First-principles data

ErAuZn4 (space group F-43m) by PBEsol (remark: doubtful) → D(E) averaged from about 0.2 eV below to about 0.2 eV above EF 1.625 states/eV per atom, spin polarisation near the Fermi level -68.43 %
CuGaSiSe4 (space group C2) by r²SCAN → length of lattice vector a 7.964 Å, unit-cell parameter b 10.28 Å, lattice parameter c 5.631 Å, ρ_calc 4.863 g cm⁻³, ⟨dNN⟩ 2.330 Å; vs experiment: CuGaSiSe4 (tetragonal): density = 4.74 g/cm³